Calculated properties

According to HSE06 + SOC, p-type carriers in C16H16CdO10S (C2) (remark: The holes are so heavy that they may hop rather than move in bands, which the calculation assumes) has a S (600 K, doping 1e+18 cm⁻³) of 732 μV K⁻¹, a S (600 K, doping 1e+19 cm⁻³) of 533 μV K⁻¹, a S (600 K, doping 1e+20 cm⁻³) of 333 μV K⁻¹ and a S (600 K, doping 1e+21 cm⁻³) of 118 μV K⁻¹.

At the r2SCAN level, Nb3Si2 (P4/mbm) shows a S11 + S12 at 0 K of 2.53 1/TPa, an elastic compliance S13 at 0 K of -1.04 1/TPa and an elastic compliance S33 at 0 K of 4.12 1/TPa.

At the r2SCAN level, ZrCr2O8 (Pmn2_1) shows a highest polar longitudinal optical phonon frequency of 1090 cm^-1.

At the r2SCAN level, Ru3SrO9 (P2_1/m) (remark: without LO-TO splitting) shows an ω_max(Γ) of 722 cm^-1.

At the r2SCAN+U level, WCoO3F2 (Cmcm) (remark: without LO-TO splitting) shows an ω_max(Γ) of 1000 cm^-1.

According to r2SCAN, the Ti 2p core level of Ti5Ge4 (Pnma) (reference: titanium, in space group 194) has a core-electron binding energy (CEBE) measured from the Fermi level of 453.89 eV, a core-level shift (CLS) of 0.09 eV, an initial-state BE shift of 0.09 eV and a core-level shift due to final-state effects of -0.01 eV.

At the r2SCAN+rVV10 level, YbPrSe3 (Cmcm) (at a temperature of 600 K) shows a wavenumber below which modes carry 50% of the heat in a polycrystal with 100 nm grains of 52 cm^-1 and a wavenumber below which modes carry 90% of the heat in a polycrystal with 100 nm grains of 129 cm^-1.

According to r2SCAN+rVV10 and HSE06, C4H6CuO5 (Pmn2_1) has a wavenumber of the most intense infrared band of 1568 cm^-1, an integrated IR intensity (strongest peak) of 1423 km/mol, a total infrared intensity of 7017 km/mol and a highest polar longitudinal optical phonon frequency of 3613 cm^-1.